Within HSE06-D3(BJ)//r2SCAN+rVV10 with a ωB97M-V cluster correction, the etch step (*O)2Si(CH3)2 + H2O(g) → (*O)2Si(CH3)(OH) + CH4(g) (H2O replacing CH3) on amorphous SiO2 with 4.1 Si-CH3 per nm² (at the Si that starts bonded to O at 1.64, O at 1.65, C at 1.84 and C at 1.85 Å, whose 1.85 Å bond breaks, 1.45 nm² cell) (remark: not checked against measurements; a better way to the gas may need less; may include the release of crowding strain; one patch of a glass that a learned potential made; one site of one small amorphous model) is found to have a desorption energy of the gaseous product of 0.28 eV.

Within rev-vdW-DF2//r2SCAN+rVV10, the reaction PH3(g) + Cl* → PH2* + HCl(g) (exchange with a surface group; the two bonds swap partners) at a surface Ge atom next to Ge on Si(001)-2x1:Cl (2.36 nm² cell) (remark: not checked against measurements; includes a rearrangement after desorption) is found to have a desorption energy of the gaseous product of -0.31 eV.

Within r2SCAN+rVV10, the etch step (*Ge)SiCl3 + Cl(g) → *Ge• + SiCl4(g) (Cl• breaking the last Si-Ge back bond, from the Si side; once the site has reacted with 2 Cl2; Ge in place of three of the site's Si neighbours) on Si(100)-(2×1):Cl with one Cl on each dimer atom (1.18 nm² cell) (remark: not checked against measurements; includes the strain of a crowded layer; other bonds change too) is found to have a desorption energy of the gaseous product of 0.32 eV.

The etch step *Ru + *OH + HF(g) → *Ru-F + H2O(g) (HF turning OH into H2O; once the site has reacted with 1 HF) on Ru(0001), with a quarter layer of O in hcp hollows (2×2) (1.01 nm² cell) was studied in rev-vdW-DF2//r2SCAN+rVV10 (remark: not checked against measurements; a better way to the gas may need less), where its desorption energy of the gaseous product equals 1.37 eV.

Within rev-vdW-DF2//r2SCAN+rVV10, the etch step *NiCl + *Cl → NiCl2(g) (the Ni is an adatom, and takes Cl from the terrace) on NiAl(110) at a terrace Cl density of 4.3 per nm² (0.92 nm² cell) (remark: not checked against measurements; the open-shell product is less sure; the product is barely a minimum) is found to have a desorption energy of the gaseous product of 2.69 eV.

The etch step *NH2 + *NH → *N + NH3(g) (NH3 forming from NH2 and a neighbouring NH; once the site has reacted with 3 HCl) on bare β-Si3N4(0001) (1.50 nm² cell) was studied in r2SCAN+rVV10 (remark: not checked against measurements; the surface is metastable, as it has a lower form), where its desorption energy of the gaseous product equals 2.12 eV.

The etch step *NH2 + *NH → *N + NH3(g) (NH3 forming from NH2 and a neighbouring NH; once the site has reacted with 3 HCl) on bare GaN(10-10) (0.99 nm² cell) was studied in RPBE//r2SCAN+rVV10 (remark: not checked against measurements; a better way to the gas may need less), where its desorption energy of the gaseous product equals 0.55 eV.

Within HSE06-D3(BJ)//r2SCAN+rVV10, the reaction O-H* + WF6 → O-WF5* + HF (first ligand exchange) on hydroxylated monoclinic HfO2(-111) with 2.3×10¹⁴ cm⁻² terminal and 2.3×10¹⁴ cm⁻² bridging OH groups (1.31 nm² cell) (remark: not checked against measurements; includes a rearrangement after desorption; other bonds change too) is found to have a desorption energy of the gaseous product of -0.16 eV.